Computed values

- Ga (space group C2/c): r²SCAN density 6.38 g/cc, formation energy with respect to competing phases 81 meV per atom, energy of cohesion 2.76 eV per atom, total density of states (TDOS) at E$_{F}$ 0.31 per eV per atom [experiment: density 6.22 g/cm³ (beta, metastable form, at its melting point); Ga (Cmce): cohesive energy 2.78 eV per atom (sublimation energy)]
- trigonal Lu$_{3}$C$_{2}$ (space group P$\bar{3}$m1): r²SCAN+D4 density 9.97 g/cc, formation energy with respect to competing phases -1 meV per atom, total density of states (TDOS) at E$_{F}$ 0.20 per eV per atom
- cubic CeO$_{2}$: r²SCAN density 7.11 g/cc, formation energy with respect to competing phases -129 meV per atom, energy of cohesion 6.94 eV per atom [experiment: density 7.3 g/cm³ (approximate)]
- orthorhombic TiNi$_{4}$H (space group Cmmm): r²SCAN density 8.11 g/cc, formation energy with respect to competing phases 15 meV per atom, energy of cohesion 4.57 eV per atom, total density of states (TDOS) at E$_{F}$ 0.20 per eV per atom
- Mg2AgB2 (space group R-3m): r²SCAN density 4.49 g/cc, formation energy with respect to competing phases 60 meV per atom, energy of cohesion 3.87 eV per atom, total density of states (TDOS) at E$_{F}$ 0.29 per eV per atom
- monoclinic BaSr$_{4}$Au (space group C2/c): r²SCAN density 3.71 g/cc
- CaDyTiNbO4N2 (space group P21): MS2 density 6.14 g/cc
- Hg2Sn17 (space group Fd-3m): r²SCAN+rVV10 density 5.94 g/cc, formation energy with respect to competing phases 25 meV per atom, energy of cohesion 3.15 eV per atom
- rhombohedral K$_{9}$Na$_{3}$HgBe$_{5}$F$_{24}$ (space group R3): r²SCAN density 3.07 g/cc, formation energy with respect to competing phases 36 meV per atom, energy of cohesion 4.35 eV per atom
- monoclinic Tl$_{2}$Ag$_{2}$TeS (space group P2$_{1}$/m): r²SCAN density 8.49 g/cc, formation energy with respect to competing phases 22 meV per atom, energy of cohesion 2.78 eV per atom
- tetragonal Sc$_{3}$ZrN$_{4}$ (space group I4/mmm): r²SCAN density 5.09 g/cc, formation energy with respect to competing phases -4 meV per atom, energy of cohesion 6.77 eV per atom, total density of states (TDOS) at E$_{F}$ 0.15 per eV per atom
- α-Ga4GeO8 (space group C2/m): r²SCAN density 5.65 g/cc, formation energy with respect to competing phases 1 meV per atom, energy of cohesion 4.94 eV per atom
- orthorhombic Nb$_{2}$VO$_{4}$ (space group Pnnm): r²SCAN+U density 6.19 g/cc, formation energy with respect to competing phases -17 meV per atom
- (NF3)(CF4) (space group Cm): r²SCAN density 1.99 g/cc, formation energy with respect to competing phases 3 meV per atom, energy of cohesion 3.37 eV per atom
- orthorhombic Ta$_{3}$Ge (space group Cmcm): r²SCAN density 14.72 g/cc, formation energy with respect to competing phases 54 meV per atom, energy of cohesion 7.21 eV per atom, total density of states (TDOS) at E$_{F}$ 0.44 per eV per atom [experiment: Ta3Ge (Fe3P type, I-4): density 14.83 g/cm³ (X-ray density, X-ray powder diffraction)]
- orthorhombic CsBaCuO$_{2}$ (space group Pnma): r²SCAN+U density 5.41 g/cc, formation energy with respect to competing phases 5 meV per atom